{"formula": "Na2Ga2GeS6", "sg": "#43", "xc": "r2SCAN meta-GGA", "main Raman peak position [cm-1]": 306, "percent of the area under the Raman spectrum due to the strongest band": 35, "differential Raman cross section per unit volume of the strongest line [×10⁻⁹ per cm per sr]": 500, "summed Raman efficiency ΣS_i (all peaks) [×10⁻⁹ per cm per sr]": 1400, "average ion-clamped dielectric constant": 4.27}